* monoclinic HfO2 in P21/c, interstitial O, in its lowest form at each charge: DFT (r2SCAN) (remark: not checked against measurements) donor level (0/+1) above Ev 0.31 eV, dε(+1/0)/dP, referenced to the VBM -26 meV/GPa, shift per unit pressure of the (+1/0) trap depth measured from the conduction band edge, EC − ET 31 meV/GPa
* 2H-WS2 in P63/mmc, Co on W's site: hybrid DFT (HSE06) (remark: less sure for a partly filled d or f shell; this method missed its lab check) acceptor level (−1/0) above Ev 0.50 eV, acceptor level (−1/0) below Ec 1.09 eV, double acceptor level (−2/−1) above Ev 1.03 eV, double acceptor level (−2/−1) below Ec 0.56 eV
* Zr adatom on a freestanding 2H-MoS2 monolayer: hybrid DFT (HSE06) (remark: the same atoms are lower as another defect; such values missed their lab check) donor level (0/+1) above Ev 1.44 eV, donor level (0/+1) below Ec 0.78 eV, ε(+1/0) − E_vac -4.93 eV, acceptor level (−1/0) above Ev 2.37 eV, acceptor level (−1/0) below Ec -0.15 eV, ε(0/-1) − E_vac -4.00 eV
* gallium(III) nitride (GaN), Si at the N position (Si(N)), spin state with total moment 1 μB for defect charge +4 and 0 μB for defect charge +3, metastable form of the defect at charge +4: DFT (r2SCAN) (remark: it has rearranged away from the named sites; one charge is never the lowest (negative U); the same atoms are lower as another defect; an unsure charge correction; this method missed its lab check) transition level (+3/+4) above Ev 0.14 eV, transition level (+3/+4) below Ec 2.23 eV
* diamond cubic Si in Fd-3m, interstitial Zn, in its lowest form at each charge: DFT (r2SCAN) donor level (0/+1) above Ev 0.38 eV, dε(+1/0)/dP, referenced to the VBM -5 meV/GPa, shift per unit pressure of the (+1/0) trap depth measured from the conduction band edge, EC − ET -12 meV/GPa
* CO on Te's site in free-standing monolayer 2H-MoTe2: hybrid DFT (HSE06) (remark: such values missed their lab check) donor level (0/+1) above Ev -0.04 eV, donor level (0/+1) below Ec 1.61 eV, ε(+1/0) − E_vac -5.26 eV, acceptor level (−1/0) above Ev 1.06 eV, acceptor level (−1/0) below Ec 0.50 eV, ε(0/-1) − E_vac -4.15 eV
* rutile titania, Gd at the Ti position (Gd(Ti)): r2SCAN with HSE06 band edges (remark: the host's gap is unsure; the carriers probably lie mostly on the host's atoms; this method missed its lab check; 4f levels left out) transition level (−1/+1) above Ev 0.53 eV, transition level (−1/+1) below Ec 2.85 eV
* interstitial O in loosely packed, low-density amorphous InGaZnO4 (5.24 g/cm³), site mean: hybrid DFT (HSE06) (remark: a learned potential made the glass; not checked against measurements, and a related check on crystals missed) transition level (−2/0) above Ev 1.46 eV
* rhombohedral LaAlO3 in R-3c, Sb on La's site: G0W0 from r2SCAN + r2SCAN relaxation energies (remark: r2SCAN misplaces the host's 4f levels; the host's gap may be too narrow; not converged with the cell's size; not checked against measurements) transition level (0/+2) above Ev 1.34 eV
* N adsorbed on free-standing monolayer 1T-HfS2: dielectric-dependent range-separated hybrid r2SCAN (remark: the same atoms are lower as another defect; such values missed their lab check) donor level (0/+1) above Ev 1.00 eV, donor level (0/+1) below Ec 2.05 eV, ε(+1/0) − E_vac -6.49 eV, acceptor level (−1/0) above Ev 2.01 eV, acceptor level (−1/0) below Ec 1.05 eV, ε(0/-1) − E_vac -5.49 eV
* P on Te's site in free-standing monolayer 2H-WTe2: rev-vdW-DF2 (remark: such values missed their lab check) donor level (0/+1) above Ev -0.21 eV, donor level (0/+1) below Ec 1.31 eV, ε(+1/0) − E_vac -5.11 eV, acceptor level (−1/0) above Ev 0.36 eV, acceptor level (−1/0) below Ec 0.73 eV, ε(0/-1) − E_vac -4.53 eV
* greenockite (cadmium sulphide), Na interstitial defect (Na(i)): r2SCAN+rVV10 with HSE06 band edges + a hydrogenic model with r2SCAN's band mass (remark: a lower state may be missing) donor level (0/+1) above Ev 2.20 eV, donor level (0/+1) below Ec 0.03 eV; vs observed: CdS (P63mc): defect level below the conduction band = 31.5 meV (for Na, interstitial donor)
* β-silicon nitride, N monovacancy adjacent to Si on the N site (V(N)–Si(N)), at N sites with 3 Si neighbors (average 1.73 Å) and 3 Si neighbors (average 1.74 Å), spin moment 1 μB in the +1 charge state and 0 μB in the 0 charge state, with the 0 charge state in a metastable structure: DD-r2SCAN donor level (0/+1) above Ev 2.65 eV, donor level (0/+1) below Ec 4.31 eV
* nitrogen substituting for oxygen in amorphous indium gallium oxide with In:Ga = 1:5, site: O, original bonds: O–Ga 1.85 Å, O–Ga 1.86 Å, O–In 2.18 Å: hybrid DFT (HSE06) (remark: a learned potential made the glass; not checked against measurements, and a related check on crystals missed; one site in one model) transition level (−1/+1) above Ev 2.17 eV
* zinc(II) oxide (ZnO), Zn monovacancy adjacent to Li at the Zn position (V(Zn)–Li(Zn)), most favourable atomic arrangement for each defect charge: DFT (r2SCAN) (remark: not checked against measurements) double acceptor level (−2/−1) above Ev 0.56 eV, dε(-1/-2)/dP, referenced to the VBM 5 meV/GPa, shift per unit pressure of the (-1/-2) trap depth measured from the conduction band edge, EC − ET 5 meV/GPa
* potassium adatom on a single layer of InSe in vacuum, with no substrate: r2SCAN+rVV10+SOC (remark: depends on the cell's size; such values missed their lab check) acceptor level (−1/0) above Ev 2.64 eV, acceptor level (−1/0) below Ec -0.59 eV, ε(0/-1) − E_vac -3.60 eV